First-principles data

crystal; symmetry; system; theory; remark; result
α-Al2O3; -; C atom occupying an O lattice site, charge +4, C relaxed off the site, like an interstitial beside a vacancy, no free-carrier scattering, 1e20 defects/cm³, averaged over directions; HSE06 (partly with r2SCAN force constants) + T-matrix and Boltzmann transport; "the same calculation in r2SCAN missed its lab check on dopants that give free carriers; the defect's scattering is probably a little low"; "lattice thermal conductivity reduction at 300 K 35 %; excess thermal resistivity at 300 K 14 m K/kW"
Si dangling-bond defect of the N_2O≡Si type near the interface of Si2N2O on Si(001); -; 3.4 Å into the amorphous Si2N2O from interface 2, total charge 0, reaction: Si• + H2 → Si-H + H; r2SCAN + harmonic transition-state theory; "one path at one site in one model; the released atom ends up bonded, not free; only H's modes are counted; no tunnelling; not checked against measurements"; "forward kinetic isotope effect, k_H/k_D, at 125 °C 4.1; forward kinetic isotope effect, k_H/k_D, at 400 °C 2.7"
ferroelectric LiNbO3; R3c; W on Li's site; G0W0 from r2SCAN + r2SCAN relaxation energies; "spin-orbit coupling matters here, and is left out; less sure for a partly filled d or f shell; the host's gap is unsure; not converged with the cell's size; not checked against measurements"; transition level ε(1+/1-) measured from the VBM 4.12 eV
a-InGaZnO4:O_i; -; at a site where it rests at charge 0 as a peroxide ion, with O bonded to In at 2.24 Å, In at 2.25 Å, In at 2.30 Å, and O bonded to Ga at 2.09 Å, Ga at 2.32 Å; DFT (r2SCAN); "a learned potential made the glass; not checked against measurements, and a related check on crystals missed; a single hole may be bound too weakly; one site in one model"; effective electron–electron correlation energy U -0.10 eV
a parallel bilayer of H-MoTe2 in AbA BcB stacking; -; under a vertical pressure of 0.5 GPa, sites lettered from the bottom, anions in capitals; rev-vdW-DF2 with spin-orbit coupling; not checked against measurements; "splitting between the two highest valence bands at K 81 meV; interlayer electrostatic potential difference (top minus bottom, averaged over each layer's atoms) -62.7 mV"
gas-phase dissociative ionization e⁻ + SnMe3Cl → SnMe3 + Cl⁺ + 2 e⁻; -; -; B2GP-PLYP-D3(BJ)//ωB97X-D3(BJ); not checked against measurements; thermodynamic energy threshold E_thr at 0 K 17.13 eV
CH3NCH adsorbed on C49 TiSi2(021) with Si termination (a < c < b setting); -; -; rev-vdW-DF2; this method missed its lab check; formation energy relative to CH4(g), NH3(g) and H2(g) 1.70 eV
Cl-covered Si(001)-2×1; -; reaction SiH3(g) + Cl* → SiH3Cl(g) (abstraction by a radical) at a surface Ge atom next to Ge, 2.36 nm² cell; rev-vdW-DF2//r2SCAN+rVV10; "r2SCAN+rVV10 missed its lab check on barriers; a barrierless path may exist"; "surface reaction barrier from the adsorbed reactant, E_act -0.02 eV; transition-state energy relative to the separated reactants -0.22 eV; reverse barrier from the adsorbed products 1.10 eV; ΔE‡_overall, largest rise from any state to a subsequent one, desorption step included 0.26 eV"